DFT results

According to r²SCAN+rVV10, a single Ag adatom on the Mo(110) surface has a distance to the nearest Mo atom (at the easiest hop's saddle) of 2.70 Å, a height above the clean surface's outermost atom (at the easiest hop's saddle) of 2.29 Å, a Bader charge (at the easiest hop's saddle) of -0.21 e and a magnitude of its Hirshfeld spin moment (at the easiest hop's saddle) of 0.00 μB.